Simulation summary

LAK on r²SCAN geometries predicts that an In atom (neighbours O at 2.09, 2.11, 2.14, 2.17 and 2.21 Å; nearest metal Zn at 3.12 Å; 5.17 Å from the defect) at an O vacancy (charge +1; the missing O was bonded to 1 In, 1 Ga and 1 Zn; nearest metals In at 1.9 Å, Zn at 2.1 Å, Ga at 2.3 Å, In at 3.0 Å and In at 3.4 Å) in amorphous-phase InGaZnO4 (remark: not checked against measurements; a learned potential made the glass; it may ionize in a larger cell; the isotropic part lacks core polarization; this form is never the stable one in HSE06) has a ¹¹⁵In isotropic hyperfine coupling constant of 103 MHz, a smallest-magnitude principal value of the ¹¹⁵In hyperfine tensor of 101 MHz, a ¹¹⁵In A-tensor principal value (middle by absolute value) of 101 MHz and a principal value of A(¹¹⁵In) with the largest magnitude of 106 MHz.